Formula & Space group & Case & Theory & Remark & Largest shift of a host atom [Å] \\
\hline
monoclinic AlPS$_{4}$ (aluminum thiophosphate) & C2/m, #12 & neutral S monovacancy (1-fold site), 48-atom host supercell & r2SCAN+D3(BJ) & - & 0.288 \\
monoclinic CsAsH$_{2}$ & Cm, #8 & neutral As monovacancy, 48-atom host supercell & DFT-PBEsol & - & 1.737 \\
InGa3Al2N6 & C222 & neutral H interstitial, 24-atom cell & DFT-r2SCAN & - & 0.487 \\
tetragonal BaSr$_{2}$Hf$_{3}$O$_{9}$ & P4/mmm, #123 & neutral Sr self-interstitial, 30-atom host supercell & DFT-r2SCAN & - & 1.444 \\
tetragonal TaWMo$_{5}$ & I4mm, #107 & neutral Ta-on-Mo antisite (site 5 of 5), 35-atom host supercell & DFT-r2SCAN & - & 0.025 \\
orthorhombic Mg$_{5}$Zn$_{2}$In & Fmmm, #69 & neutral interstitial O, 32-atom host supercell & DFT-r2SCAN & - & 0.204 \\
monoclinic CdZn$_{6}$O$_{7}$ & C2, #5 & neutral interstitial H, 28-atom host supercell & DFT-r2SCAN & - & 0.293 \\
orthorhombic Cu$_{3}$NbS$_{2}$Te$_{2}$ & Cmm2, #35 & neutral Cu-on-Nb antisite, 32-atom host supercell & DFT-r2SCAN & - & 0.135 \\
tetragonal RhPtNiAl$_{3}$ & P4mm, #99 & neutral Al-on-Pt antisite, 24-atom host supercell & DFT-r2SCAN & - & 0.108 \\
tetragonal Mg$_{2}$Cd$_{3}$HgTe$_{6}$ & P$\bar{4}$m2, #115 & neutral Mg self-interstitial, 24-atom host supercell & DFT-r2SCAN & - & 2.690 \\
hexagonal Zr$_{5}$Ge$_{3}$O & P6$_{3}$/mcm, #193 & neutral Zr monovacancy (17-fold site), 36-atom host supercell & DFT-r2SCAN & - & 0.173 \\
Zn5Se4Te & Imm2 & neutral Li interstitial, 30-atom cell & DFT-r2SCAN & - & 0.217 \\
monoclinic SrGeN$_{2}$ & P2$_{1}$/c, #14 & neutral interstitial O, 32-atom host supercell & DFT-HSE06 & - & 0.313 \\
tetragonal La$_{5}$Ag$_{2}$In & I4/mcm, #140 & neutral La self-interstitial, 32-atom host supercell & DFT-r2SCAN & doubtful: the result may have an error that comes from the set-up or the analysis & 3.833 \\
tetragonal AgIn$_{5}$S$_{4}$Se$_{4}$ & P$\bar{4}$2m, #111 & neutral interstitial Cu, 28-atom host supercell & DFT-r2SCAN & - & 3.919 \\
rhombohedral Sr$_{2}$AsCl & R$\bar{3}$m, #166 & neutral interstitial Li, 28-atom host supercell & DFT-r2SCAN & - & 0.275 \\